1. LaY in P-6m2, +1.2% biaxial strain in the (0001) plane: DFT-LDA calculated band gap Eg 0.0 eV; vs experimental value: unstrained LaY (phase not stated): band gap = 0 eV (a metal, no gap)
2. Pt2Co2GeSi3 in Pm: GGA-PBEsol electronic DOS in a window of about ±0.2 eV centered on the Fermi energy 0.219 states/eV per atom
3. CoPtNi in Imm2, -0.75% uniaxial strain along [100]: CHGNet 0.3.0 (machine-learned potential) energy relative to the unstrained structure 0.445 meV atom⁻¹, axial stress under uniaxial loading (tensile positive) -1.415 GPa
4. KF in Fm-3m: SevenNet-0 (machine-learned potential) polycrystalline longitudinal elastic wave velocity vl 4.214 km/s, S-wave velocity of the polycrystalline material 2.338 km/s, θD^el 286.1 K; vs experimental value: longitudinal speed of sound = 4.63 km/s (rock salt, 300 K, Hill average of single-crystal constants, ultrasonic pulse), transverse speed of sound = 2.55 km/s (rock salt, polycrystal), Debye temperature = 335 K
5. CdZn2Te3 in P3m1: DFT-LDA average volume per atom 29 Å³/atom
6. Sb2Ga3P5 in I-4m2: GGA-PBE E_form -0.1 eV per atom
7. Lu4PtAuAg2 in R-3m: vdW-DF-cx E_form -0.7 eV per atom
8. TaMoN2 in Imm2: r2SCAN meta-GGA E_form -0.9 eV per atom
9. CdMnTe2 in Cm, -1.5% uniaxial strain along [010]: GGA-PBEsol largest atomic spin magnetic moment 4.002 μ_B, energy relative to the unstrained structure 0.898 meV atom⁻¹, axial stress under uniaxial loading (tensile positive) -0.577 GPa
10. Hf3Ta3Al6C10 in P-3m1: AM05 (remark: doubtful: it includes the strain energy of another functional's geometry) E_form -0.4 eV per atom
11. Ba2SnRuO6 in Fm-3m: GGA-PBE average volume per atom 14 Å³/atom
12. Zr2TiN3 in P2/m: GGA-PBE average volume per atom 11 Å³/atom
13. InGaSeTe in P-3m1, +2% biaxial strain in the (0001) plane, other dimensions held: MACE-MPA-0+D3(BJ) (machine-learned potential) lowest zone-centre optic mode frequency (negative when imaginary) 16.06 cm⁻¹
14. W2MoGe2Si4 in C2/m: r2SCAN meta-GGA unit-cell parameter a 12.15 Å, lattice constant b 4.592 Å, c lattice constant 4.582 Å, D_calc 9.533 g/cm3, average nearest-neighbor distance 2.595 Å, ∠(a, c) of the conventional cell 100.7 degrees
15. HfSnS4 in P-4m2, at 3 GPa: r²SCAN+rVV10 electronic DOS in a window of about ±0.2 eV centered on the Fermi energy 0.061 states/eV per atom
16. TaNbC2 in P-6, on the lattice of TaNbN2: r2SCAN meta-GGA average nearest-neighbor distance 2.123 Å, mean distance between the carbon site and the 5 closest atoms 2.146 Å
17. PtSTe in F-43m: HSE06 hybrid DFT calculated lowest direct bandgap 1.389 eV
18. Sc4InBN6 in P3m1: MACE-MPA-0 (machine-learned potential) E_form -1.1 eV per atom
19. TiSi in Cmmm, +2% biaxial strain in the (100) plane: r2SCAN meta-GGA (remark: doubtful) energy relative to the unstrained structure 6.887 meV atom⁻¹
20. VMoN2 in P-6m2, -1% biaxial strain in the (0001) plane: MACE-MPA-0 (machine-learned potential) (remark: without LO-TO splitting) highest-frequency Γ mode without LO–TO splitting 583 cm⁻¹
21. Ba2HgB2O6 in R-3m: GGA-PBE electron effective mass 0.39 m0
22. LiInPCl in R3m: DFT-LDA calculated band gap Eg 0.9 eV
23. HgZn2PSb in P4mm: GGA-PBE E_form 0.1 eV per atom
24. B2AlP2As in P3m1, -1.2% uniaxial strain along [0001]: TPSS average volume per atom 15 Å³/atom